Computed values

According to HSE06, PdAl (space group R-3m) has an electronic DOS in a window of about ±0.4 eV centered on the Fermi energy of 0.260 states/eV per atom. According to v2-sregTM, Au (space group Fm-3m) has an electronic DOS in a window of about ±0.4 eV centered on the Fermi energy of 0.281 states/eV per atom, a direction-averaged ωp of 8.929 eV and a direction-averaged resistivity scaling figure of merit (ρ0λ) of 8.524 10⁻¹⁶ Ω m². In experiments on Au (Fm-3m), the plasma energy is 9 eV. According to PBEsol, Ta2Nb2Fe (space group I4/mmm) (remark: doubtful: it relaxed to a cell whose proportions differ from the given one's by over 8%) has an electronic DOS in a window of about ±0.4 eV centered on the Fermi energy of 0.821 states/eV per atom, a near-EF spin polarization of 4.88 % and a largest local spin magnetic moment μ_spin of 0.873 μ_B. At the vdW-DF3-opt2 level, W2ZnO4 (space group Fd-3m) (under biaxial strain of -1.5% in the (111) plane) shows an electronic DOS in a window of about ±0.4 eV centered on the Fermi energy of 0.408 states/eV per atom. At the r2SCAN level, DyPtBi (space group F-43m) shows an electronic DOS in a window of about ±0.4 eV centered on the Fermi energy of 1.488 states/eV per atom, a near-EF spin polarization of -89.21 % and a largest local spin magnetic moment μ_spin of 4.732 μ_B. At the HSE06+D3(BJ) level, VMo2TaS8 (space group Pmm2) (+4.5% shear strain between [010] and [100]) shows an electronic DOS in a window of about ±0.4 eV centered on the Fermi energy of 0.312 states/eV per atom, an energy relative to the unstrained structure of 1.966 meV per atom and a stress in shear of 0.745 GPa. At the LAK level, WTiMo2Te8 (space group Pmm2) (remark: doubtful: the cell's symmetry or starting geometry may have kept it from a lower structure) shows an electronic DOS in a window of about ±0.4 eV centered on the Fermi energy of 0.433 states/eV per atom. According to PBEsol, Mg3Ta2NbPt6 (space group Cmmm) has an electronic DOS in a window of about ±0.4 eV centered on the Fermi energy of 0.408 states/eV per atom, a shear modulus (VRH average) of 101.8 GPa, a Young's modulus E in the Hill approximation of 256.8 GPa, a max. Γ phonon freq. (computed cell) of 320.9 cm^-1, a mixing energy relative to MgTaPt2 and MgNbPt2 in the P4/mmm structure of -1.834 meV per atom and a Poisson's ratio (Hill) of 0.261.